Simulation summary

## Sr₃PCl₃ in Pm-3m
TASK results
calculated smallest direct gap: 2.934 eV

## CsNaCdO2 in C2/m
HISS+SOC results
calculated smallest direct gap: 3.227 eV

## TiIrP in F-43m, at 2 GPa
HISS results
calculated smallest direct gap: 2.764 eV

## BaCdBiF in P4/nmm
AK13 results
calculated smallest direct gap: 0.659 eV

## SrScAgSe₃ in Cmcm
evGW@r2SCAN results
calculated smallest direct gap: 2.881 eV

## CuAgZnGeS₄ in I-4, under +2.25% shear between [110] and [001]
vdW-DF2 results
calculated smallest direct gap: 0.566 eV

## Ag₃VTe₄ in P-43m
DFT-HSE06 results
calculated smallest direct gap: 1.406 eV

## CsRb₃H₄Se₄ in P1, uniaxially strained by -3% along [100], zero transverse strain
DD-RSH-CAM results
calculated smallest direct gap: 5.221 eV